Calculated properties

Task: estimate the B3LYP result for the copper aluminum titanium oxide Cu8Al7TiO16 (R-3m).
Answer: crystal density 4.96 g/cc and signed distance to the hull of all other phases (positive above) 47 meV atom⁻¹

Task: estimate the r2SCAN+rVV10 result for defect chalcopyrite Al2Se4Zn.
Answer: crystal density 4.35 g/cc, signed distance to the hull of all other phases (positive above) -28 meV atom⁻¹ and energy of cohesion 3.83 eV/atom
In experiments on it, the density is 4.37 g/cm³ (chalcopyrite type).